Within WC, Hf_Mg in wurtzite MgTe (space group P6_3mc) (1 out of 18) is found to have a net spin moment of the cell of 1.973 μB and a largest spin moment on one atom of 1.431 μB.

Within LDA, Nb_Zr in ZrSe2Br2 (space group C2/m) (1 out of 10) is found to have a net spin moment of the cell of 1.002 μB and a largest spin moment on one atom of 0.486 μB.

Mn_Ta in 6H-Ta2Ba4O9 (space group P6_3/m) (1 out of 4) was studied in BEEF-vdW, where its net spin moment of the cell equals 2 μB and its largest spin moment on one atom equals 1.904 μB.

A neutral La vacancy in La2ScFeO6 (space group P-1) (30-atom cell) was studied in PBEsol (remark: not the ground state; doubtful), where its net spin moment of the cell equals 10 μB and its largest spin moment on one atom equals 3.841 μB.

Within PBEsol, neutral Br_i in NaKTeBr6 (space group P312) (27 atoms/cell) is found to have a net spin moment of the cell of 1 μB and a largest spin moment on one atom of 0.465 μB.

Neutral Ar_i in MnCaF6 (space group P312) (24 atoms/cell) was studied in LDA+U, where its net spin moment of the cell equals 9 μB and its largest spin moment on one atom equals 2.875 μB.

Ti substituting for Sc (4-fold site) in CaMgSc4O8 (space group R3m) (1 in 16) was studied in PBEsol+SOC, where its net spin moment of the cell equals 0.998 μB, its largest spin moment on one atom equals 0.676 μB and its largest orbital moment on one atom, in size equals 0.019 μB.

Bi_Se (site 4 of 4) in ordered CdSe0.5Te0.5 (space group Cm) (1 out of 8) was studied in LDA (remark: doubtful: the moment doesn't fit the electron count, so bands are partly filled on this k-mesh), where its net spin moment of the cell equals 0.879 μB and its largest spin moment on one atom equals 0.164 μB.

Ag substituting for Mo (8-fold site) in Nb3WMo2Co7 (space group R3m) (1 in 8) was studied in PBEsol (remark: doubtful), where its net spin moment of the cell equals 2.245 μB.

Within r2SCAN, Ti substituting for Sb in a sheet of SbBO3 (1 in 6) is found to have a net spin moment of the cell of 1 μB and a largest spin moment on one atom of 0.642 μB.

Within r²SCAN+D3(BJ)-ATM, Cd_Lu in TaLu2YO7 (space group Cmcm) (1 out of 8) is found to have a net spin moment of the cell of 0.997 μB and a largest spin moment on one atom of 0.510 μB.

Br_I in PrOI (space group Cmme) (1 out of 8) was studied in HSE06+D3(BJ), where its net spin moment of the cell equals 0.000 μB and its largest spin moment on one atom equals 1.902 μB.

Within PBEsol, Cr_Ag in delafossite InAgO2 (25% Cr doping) (remark: doubtful: the moment doesn't fit the electron count, so bands are partly filled on this k-mesh) is found to have a net spin moment of the cell of 4.76 μB and a largest spin moment on one atom of 3.273 μB.

Neutral V_Tl in TlAgNa2F6 (space group R3) (40 atoms/cell) was studied in r2SCAN, where its net spin moment of the cell equals 3 μB and its largest spin moment on one atom equals 0.558 μB.

Br substituting for O in rock-salt SrO (space group Fm-3m) (1 in 16) was studied in PBEsol (remark: doubtful: the moment doesn't fit the electron count, so bands are partly filled on this k-mesh), where its net spin moment of the cell equals 0.776 μB and its largest spin moment on one atom equals 0.021 μB.

Within PBEsol, neutral V_Ga in Ga2MnTa (space group P4/mmm) (32 atoms/cell) (remark: doubtful) is found to have a net spin moment of the cell of 20.77 μB.

Neutral V_La in LaKSiSe4 (space group P2_1) (28 atoms/cell) was studied in PBEsol (remark: doubtful), where its net spin moment of the cell equals 0.202 μB and its largest spin moment on one atom equals 0.020 μB.

Zn_Ge in cristobalite-like GeSe2 (space group I-42d) (10% Zn doping) was studied in PBEsol (remark: doubtful: the moment doesn't fit the electron count, so bands are partly filled on this k-mesh), where its net spin moment of the cell equals 1.064 μB and its largest spin moment on one atom equals 0.093 μB.

Within LDA, neutral V_S (site 6 of 8) in TiZr2HfS8 (space group Cm) (24 atoms/cell) (remark: doubtful: the moment doesn't fit the electron count, so bands are partly filled on this k-mesh) is found to have a net spin moment of the cell of 1.436 μB and a largest spin moment on one atom of 0.384 μB.

Within PBEsol, Al_Sn (site 2 of 2) in SnF3 (space group Fm-3m) (1 out of 8) (remark: doubtful) is found to have a net spin moment of the cell of 0.111 μB and a largest spin moment on one atom of 0.021 μB.

Within r²SCAN+D3(BJ), neutral V_Y (site 4 of 4) in YAM (Al2Y4O9) (60 atoms/cell) is found to have a net spin moment of the cell of 3 μB and a largest spin moment on one atom of 0.794 μB.

Ti substituting for Bi in Bi2Al4O9 (space group Pbam) (1 in 4) was studied in PBEsol+SOC, where its net spin moment of the cell equals 0.995 μB, its largest spin moment on one atom equals 0.749 μB and its largest orbital moment on one atom, in size equals 0.043 μB.

Within PBEsol, Dy_Y (site 2 of 2) in hexagonal InYO3 (space group P6_3cm) (1 out of 6) is found to have a net spin moment of the cell of 5.016 μB and a largest spin moment on one atom of 4.863 μB.

Neutral Zr_Li (site 2 of 2) in ZrLi2Rb2Te4 (space group C2) (36 atoms/cell) was studied in PBEsol, where its net spin moment of the cell equals 1 μB and its largest spin moment on one atom equals 0.247 μB.

Neutral K_i in BiInK2Cl6 (space group R3) (30 atoms/cell) was studied in r2SCAN, where its net spin moment of the cell equals 1 μB and its largest spin moment on one atom equals 0.420 μB.

Neutral Ca_i in PdCaO3 (space group P6_322) (30 atoms/cell) was studied in PBEsol, where its net spin moment of the cell equals 1.999 μB and its largest spin moment on one atom equals 0.335 μB.

A neutral Al vacancy (site 1 of 4) in Al3P2As (space group P-4m2) (48-atom cell) was studied in HSE06 (remark: doubtful), where its net spin moment of the cell equals 0.500 μB and its largest spin moment on one atom equals 0.053 μB.

Within LDA, Ag_Ga in zincblende GaN (space group F-43m) (1 out of 16) is found to have a net spin moment of the cell of 1.995 μB and a largest spin moment on one atom of 0.396 μB.

N substituting for O in Rb2PuO2Cl4 (space group C2/m) (12.5% N) was studied in r²SCAN0, where its net spin moment of the cell equals 7 μB and its largest spin moment on one atom equals 2.307 μB.

Within WC, neutral v_O (site 8 of 12) in V5O12 (space group P1) (34 atoms/cell) is found to have a net spin moment of the cell of 4 μB and a largest spin moment on one atom of 0.871 μB.

Neutral Sr_i in MnSrCs2Br6 (space group P-3m1) (30 atoms/cell) was studied in LDA, where its net spin moment of the cell equals 13.07 μB and its largest spin moment on one atom equals 4.039 μB.

Pt substituting for Ni (site 2 of 2) in alpha-NiMoO4 (space group C2/m) (1 in 4) was studied in LDA, where its net spin moment of the cell equals 6 μB and its largest spin moment on one atom equals 1.488 μB.